crystal  space group  case  method  remark  result  expt.
HMnCl<sub>3</sub>  P-1, No. 2  neutral chlorine vacancy defect (VCl) (site 1 of 3), 30-atom simulation cell, with respect to the elemental phases  rVV10  not the ground state  E<sub>f</sub> 2.26 eV  -
Ni<sub>7</sub>Al<sub>3</sub>  C2/m, No. 12  neutral aluminum on the nickel site (AlNi) (site 2 of 4), 30-atom supercell  r2SCAN+rVV10  -  DOS near E<sub>F</sub> (about ±0.4 eV) 0.618 states/eV per atom  -
RaPtBr3Cl3  Cm  -  PBEsol  -  orientationally averaged effective hole mass (harmonic average) 1.480 m₀; ΔE<sub>mix</sub> vs. R-3m RaPtCl<sub>6</sub> and R-3m RaPtBr<sub>6</sub> 7.614 meV per atom  -
PtSeTe  P3m1, No. 156  neutral platinum on the selenium site (PtSe), 27-atom simulation cell, with respect to the elemental phases  PET-MAD-S 1.6 (machine-learned potential)  doubtful: it includes the strain energy of another functional's geometry  E<sub>f</sub> 0.55 eV  -
NiVO<sub>4</sub>  C2/c, No. 15  (1 1 0)-oriented surface, 4.5 Å thick layer  BLYP  -  net spin moment 0.16 μ_B/atom  -
monoclinic YbHO<sub>2</sub>  -  -  r²SCAN  -  bulk modulus K 132 GPa  -
Cu5Pd3Sn3  Cm  -  r2SCAN+rVV10  -  atomic volume 14.9 Å³/atom  -
CoCu<sub>2</sub>Al  R3m, No. 160  -  PBEsol  -  polycrystalline longitudinal sound velocity 5.654 km s⁻¹; isotropic aggregate V<sub>S</sub> 2.891 km s⁻¹; Debye temperature from elastic constants 423.6 K  -
Pd<sub>12</sub>Zn<sub>3</sub>Bi  P4/mmm, No. 123  substitutional copper impurity at the zinc site (CuZn) (site 2 of 2), substituted fraction x = 1/6  N12  -  DOS near E<sub>F</sub> (about ±0.4 eV) 0.785 states/eV per atom  -
Sn<sub>3</sub>Ge<sub>2</sub>Si  I-4m2, No. 119  -  PBEsol  -  formation energy 0.07 eV atom⁻¹  -
CaLaPd5As2  P4/mmm  neutral As interstitial, 36-atom cell  PBEsol  -  DOS near E<sub>F</sub> (about ±0.4 eV) 0.389 states/eV per atom  -
Cs<sub>3</sub>BP<sub>2</sub>  C2/c, No. 15  (1 1 0)-oriented surface, 6.6 Å thick layer  LDA  -  calculated E<sub>g</sub>^dir 1.524 eV  -
Cu<sub>2</sub>In<sub>2</sub>SiS<sub>6</sub>  Cc, No. 9  neutral indium vacancy defect (VIn) (site 1 of 2), 44-atom supercell  MS-PBEl  doubtful: the moment doesn't fit the electron count, so bands are partly filled on this k-mesh  net magnetic moment of the simulation cell (spin only) 0.754 μB; largest on-site spin moment 0.230 μB  -
Ba<sub>3</sub>Si<sub>6</sub>N<sub>2</sub>O<sub>12</sub>  P-3, No. 147  substitutional arsenic impurity at the nitrogen site (AsN), substituted fraction x = 1/4  MVS  -  calculated widest DOS gap near the Fermi level E<sub>F</sub> 4.636 eV; calculated HOMO-LUMO energy gap ΔE<sub>HL</sub> 4.636 eV  undoped Ba3Si6N2O12 (P-3): optical gap = 5.25 eV (powder, Tauc plot with exponent 1/2, diffuse reflectance)
Cr<sub>2</sub>Pd<sub>5</sub>Pt  I4/mmm, No. 139  -  r²SCAN  not the ground state  DOS near E<sub>F</sub> (about ±0.4 eV) 1.208 states/eV per atom; near-E<sub>F</sub> spin polarization 43.55 %; G<sub>H</sub> 64.84 GPa; Hill Young's modulus E<sub>H</sub> 172.8 GPa; largest on-site spin moment 3.398 μB; orbital magnetic moment of the most magnetic element 0.065 μB  -
MgTl2MnF6  Fm-3m  Cl substituting for F, 1 in 18  SOGGA  doubtful: it includes the strain energy of another functional's geometry  substitution energy 2.47 eV  -